When the aqueous cleavage of the Si-Si bond of SiH(SiH3)2-SiH3 (a cluster model of silicon) by OH⁻ with N(CH3)4⁺ (3 further explicit waters, etchant at 1 mol/L, its parts already together, associative path) is calculated with ωB97M-V/SMD//B3LYP-D4 (remark: this method missed its lab check), the gas-phase ΔE_el part of the activation Gibbs energy at 25 °C is -91.1 kJ/mol, the continuum solvation contribution to the Gibbs energy of activation at 25 °C is 78.2 kJ/mol, the zero-point component ΔE_ZPE of the Gibbs activation energy at 25 °C is 9.9 kJ/mol, the thermal enthalpy contribution to ΔG‡ at 25 °C is -0.4 kJ/mol and the -TΔS term in the Gibbs free energy barrier at 25 °C is 55.4 kJ/mol.
We ran HSE06 on r²SCAN+rVV10 geometries on wurtzite-type ZnO with magnesium substituted on 66.7% of the cation sites ((0001) film under -3% biaxial strain, one quasirandom Mg32Zn16O48 supercell, lowest of the unconstrained polarization-reversal paths found, 48 f.u. reversed) (remark: not checked against measurements) and found that its activation barrier for ferroelectric switching is 61.7 meV per formula unit.
When a C atom (bonded to H and 2 C; one of 5 alike) of intact adsorbed PhSH on clean (111) surface of copper (adsorbed at a surface density of 1.14 × 10¹⁴ per cm²) is calculated with r²SCAN ΔSCF on r²SCAN+rVV10 geometries (remark: not checked against measurements), the core-level C 1s binding-energy shift (relative to C bonded to H and 2 C in gaseous PhSH, 1.39 and 1.39 Å from its heavy neighbours, after adding the adsorbate-free surface's work function) is -0.94 eV, the initial-state part of the C 1s shift (relative to C bonded to H and 2 C in gaseous PhSH, 1.39 and 1.39 Å from its heavy neighbours, after adding the adsorbate-free surface's work function) is 1.41 eV and the final-state (screening) part of the C 1s shift (relative to C bonded to H and 2 C in gaseous PhSH, 1.39 and 1.39 Å from its heavy neighbours, after adding the adsorbate-free surface's work function) is -2.35 eV.
We ran DFT-HSE06 on an Al vacancy defect in θ-Al2O3 (C2/m, monoclinic) (charge -2, spin 1/2, on the Al site with 4 O at a mean 1.77 Å, about Cs symmetry, nucleus: Al with 6 O at 1.80 to 2.09 Å, part of the defect, 6.34 Å from the atom with the most spin) (remark: the isotropic part lacks core polarization) and found that its aluminum-27 A-tensor principal value closest to zero is 0.10 MHz, its intermediate-magnitude principal value of the ²⁷Al hyperfine tensor is -0.11 MHz and its largest-magnitude principal value of the ²⁷Al hyperfine tensor is -0.12 MHz.
When Sn on Ga's site with added H near the interface of amorphous Al2O3 on amorphous InGaZnO4 (6.9 Å into the amorphous InGaZnO4 from interface 1) is calculated with DFT-r2SCAN (remark: one site in one model; shallow levels aren't counted; includes a wider rearrangement of the stack), the equilibrium charge state over the entire bandgap of amorphous InGaZnO4 is 2 e.
We ran LAK on r²SCAN geometries on interstitial H (charge 0; with a neutral H atom or a hole on O) in amorphous phase of In-Ga-Zn-O with 4:2:3 cation stoichiometry (remark: not checked against measurements; a learned potential made the glass; such forms are almost never the stable ones; most sites ionize in HSE06) and found that its rms width of the whole ESR spectrum from In, Ga and H hyperfine splittings (mean of 4 sites) is 20.4 mT, its minimum standard deviation of the full EPR spectrum due to In, Ga and H hyperfine coupling among 4 sites is 15.7 mT, its largest overall EPR linewidth (standard deviation) from In, Ga and H hyperfine interactions across 4 sites is 25.5 mT and its site-to-site scatter (1σ, 4 sites) in the standard deviation of the entire EPR pattern arising from In, Ga and H hyperfine interactions is 4.0 mT.
We ran optB88-vdW//r²SCAN+rVV10 on the reaction Mo(C6H6)* + H2 → MoH(C6H6·H)* on amorphous Si3N4 with 4.3 NH2 and 4.3 NH per nm², carrying the product of Mo(C6H6)2 → Mo(C6H6)* + C6H6 (cell footprint 1.16 nm²) (remark: not checked against measurements; a lower path may exist; its edge-sharing tetrahedra may be unusually reactive; one patch of a glass that a learned potential made; the precursor's own reaction is doubtful; the slab has a lower form) and found that its transition-state energy relative to the separated reactants is 0.76 eV.
We ran r²SCAN with HSE06 band edges on a Cd substitutional on Zr in t-ZrO2 (each chemical potential set to the energy per atom of the pure element) (remark: not checked against measurements) and found that its midgap formation energy is 7.85 eV and its energetically most favorable charge state, Fermi level halfway between VBM and CBM is -2 e.
When a F substitutional on As in InAs (charge q = 0, off-site relaxation of F, quasi-interstitial beside the vacant site) is calculated with HSE06 (partly with r²SCAN force constants) + T-matrix and Boltzmann transport (remark: the same calculation in r2SCAN missed its lab check; rough, as a distortion around the defect is nearly unstable), the n_defect for a 10% reduction in κ_L at 300 K is 2.8e+18 per cm³ and the n_defect for a 50% reduction in κ_L at 300 K is 4.6e+19 per cm³.
We ran DFT-r2SCAN on t-phase (P42/nmc) Hf0.5Zr0.5O2 with La and Al dopants on 6.25% and 6.25% of the cation sites and compensating vacancies on 3.12% of the O sublattice (zero pressure, one Hf14Zr14La2Al2O62 SQS) (remark: not checked against measurements; the tetragonal cell is distorted, and is tetragonal only on average) and found that its short lattice constant of the pseudocubic cell is 5.123 Å, its second-longest pseudocubic lattice parameter is 5.134 Å and its longest cell edge in the pseudocubic setting is 5.170 Å.
When rutile TiO2 with 1 Al for Ti and 1 Ta for Ti in 8 formula units (lowest arrangement found, (001) film at -2% biaxial strain, space group Cm, the ideal rutile cell's axes a ≤ b) is calculated with DFT-PBEsol (remark: not checked against measurements), the unit-cell dimension a is 4.500 Å, the lattice parameter b is 4.500 Å, the lattice parameter c is 2.989 Å, the cell volume per formula unit is 30.27 Å^3 and the max. cell-angle deviation from 90° is 0.2 °.
We ran DFT-HSE06 on the complex formed by a F substitutional on O and an As substitutional on Si in quartz (SiO2) (P3_221, trigonal) (charge +1, spin 1/2, about C1 symmetry, nucleus: As with 3 O at 1.69 to 1.72 Å, part of the defect and with the most spin) (remark: this charge is never the stable one) and found that its ⁷⁵As nuclear quadrupole coupling constant is -34.3 MHz, its η_Q is 0.89, its atomic spin population (Voronoi partitioning) is 0.405 electrons, its s-projected spin magnetization within the atom's PAW sphere is 0.143 electrons, its local p-channel spin population (PAW-sphere projection) is 0.150 electrons and its d-orbital spin population in the atom's PAW sphere is 0.008 electrons.
We ran RPBE//r²SCAN+rVV10 on the reaction Hf* + 4 F* + 2 H(Me2amd)(g) → Hf vacancy + HfF2(Me2amd)2(g) + 2 HF(g) (Me2amd = N,N'-dimethylacetamidinate) at a top Hf atom (originally bonded to 5 F and 1 O) on a-HfO2 with 6.7 F/nm² (simulation cell with a 1.19 nm² cross-section parallel to the surface) (remark: r2SCAN+rVV10 missed its lab check on which materials etch; one patch of a glass that a learned potential made; the surface is metastable, as it has a lower form) and found that its ΔE_overall per atom removed is 2.74 eV.
When the gas-phase dissociative ionization e⁻ + AsH2(SH) → AsH(SH)⁺ + H + 2 e⁻ is calculated with B2GP-PLYP-D3(BJ)//ωB97X-D3(BJ) (remark: not checked against measurements), the reaction threshold energy from thermochemistry at 0 K is 10.79 eV.
When gaseous AlMe(OMe)2 (name: dimethoxo(methyl)aluminium) is calculated with ωB97X-D3(BJ), the zero-point energy correction is 3.280 eV.
We ran r²SCAN+rVV10 on polar orthorhombic (Pca21) Hf0.5Zr0.5O2 with Lu on 6.25% of the cation sites and compensating vacancies on 1.56% of the O sites (stress-free, one quasi-random Hf15Zr15Lu2O63 cell, uniform polarization reversal with oxygen crossing the cation planes, through Pbcm) (remark: this method missed its lab check; real films switch at far lower fields) and found that its intrinsic coercive field from the maximum slope of the switching path, forward is 17.6 MV/cm and its intrinsic coercive field for backward switching, from the steepest slope of the energy path is 15.9 MV/cm.
When an In atom (bonded to 6 O at 2.11 to 2.29 Å) in am-InGaZnO4 (no defects, quench #8) is calculated with LAK on r²SCAN geometries (remark: such values missed their lab check, which had only other elements; a learned potential made the glass), the C_Q(¹¹⁵In) is -185 MHz.
We ran DFT-HSE06 on Zn on Si's site next to interstitial Fe in diamond cubic Si (Fd-3m) (charge 0, spin 2, about Cs symmetry, nucleus: Si with 4 Si at 2.34 to 2.36 Å, 4.81 Å from the atom with the most spin, mean of 2 alike) (remark: the isotropic part lacks core polarization) and found that its smallest-magnitude principal value of the ²⁹Si hyperfine tensor is -4.98 MHz, its intermediate-magnitude principal value of the ²⁹Si hyperfine tensor is -5.08 MHz and its ²⁹Si A-tensor eigenvalue of greatest magnitude is -9.07 MHz.
When an O atom (neighbours Ga at 1.82 Å (which has 3 O), Ga at 1.88 Å (5 O), Zn at 2.22 Å (5 O); 3.01 Å from the defect) at an O vacancy (charge +1; the missing O was bonded to 1 In and 2 Ga; nearest metals Ga at 1.8 Å, Ga at 1.9 Å, In at 2.7 Å, Zn at 3.4 Å and In at 3.5 Å) in amorphous In-Ga-Zn oxide (In:Ga:Zn = 1:3:2) is calculated with HSE06 on r²SCAN geometries (remark: a learned potential made the glass; this form is never the stable one in HSE06), the s-projected atomic spin population (PAW sphere) is 0.007 electrons and the l = 1 projected spin population in the atom's PAW augmentation sphere is 0.058 electrons.
When MgCu2-type YNi2 (at the r2SCAN equilibrium geometry) is calculated with r²SCAN with spin–orbit coupling, the G/A (ballistic) across (001) is 0.313 ×10¹⁵ S/m², the G/A (ballistic) across (110) is 0.328 ×10¹⁵ S/m² and the G/A (ballistic) across (111) is 0.337 ×10¹⁵ S/m².
We ran ωB97M-V/SMD//B3LYP-D4 on the intermediate in the aqueous cleavage of the Ga-N bond of [Ga(OH)3-NH2]⁻ (a cluster model of GaN in an alkali) by HF (3 further explicit waters, etchant at 1 mol/L, a path on which the metal first binds the new group; at this point: with the bond whole and a new group other than water on the metal) and found that its Wiberg bond index (WBI) for the Ga-N bond to the departing group is 0.36, its IAO-derived charge of the gallium center is 1.30 e, its IAO-derived partial atomic charge on the N being displaced is -0.78 e and its WBI(Ga–F, new bond) is 0.41.
We ran DFT (LDA) on t-phase (P42/nmc) Hf0.5Zr0.5O2 with Al and Ge dopants on 6.25% and 3.12% of the cation sites and compensating vacancies on 1.56% of the O sublattice (zero pressure, one Zr15Hf14Al2GeO63 SQS) (remark: not checked against measurements; the tetragonal cell is distorted, and is tetragonal only on average) and found that its short lattice constant of the pseudocubic cell is 5.002 Å, its second-longest pseudocubic lattice parameter is 5.017 Å and its longest cell edge in the pseudocubic setting is 5.125 Å.
When Ge at an interstitial site in CoSi2 (Fm-3m, cubic) is calculated with r²SCAN + defect scattering theory (remark: not checked against measurements), the residual resistivity per atomic percent in the dilute limit is 5.79 μΩ cm per at.%.
We ran ωB97X-D3(BJ) on gaseous ZnCl(OSiH3)⁺ (doublet, cation of: chloro(siloxo)zinc) and found that its r(Zn-Cl) is 2.046 Å, its r(Zn-O) is 1.848 Å and its angle Cl-Zn-O is 180 °.